Calculated properties

When the band of the twist of BH2 bonded to Ge and Si (mixed with the Ge-B stretch of BH2 bonded to Ge and Si; the higher in wavenumber of 2 such; one mode per cell) at the reacting site after the step BH3(g) + H* → BH2* + H2(g) (at a surface Ge atom next to Si) on Si(001)-2x1 with a chemisorbed H layer (A_cell = 2.4 nm²) is calculated with r2SCAN+rVV10 (remark: the product may have lower forms), the share of the named motion in the band is 46 %.

We ran r2SCAN+rVV10 on the band of the rock of CH3 bonded to C (mixed with the N-C stretch of CH2 bonded to C and N; the 3rd highest in wavenumber of 4 such; 2 modes per cell) at the reacting site after the step O-H* + Hf(NEtMe)4 → O-Hf(NEtMe)3* + HNEtMe on amorphous SiO2 with a surface OH density of 4.1 nm⁻² (A_cell = 1.5 nm²) (remark: one small patch, and a learned potential made the glass; the product may have lower forms) and found that its share of the named motion in the band is 28 %.

When the band of the bend of NH bonded to two Si (the lower in wavenumber of 2 such; one mode per cell) at the reacting site after the step N-H* + MoF6 → N-MoF5* + HF on β-Si3N4(0001) surface terminated with 6.0 NH2 and 6.0 NH per nm² (A_cell = 1.5 nm²) is calculated with r2SCAN+rVV10 (remark: the product may have lower forms), the share of the named motion in the band is 59 %.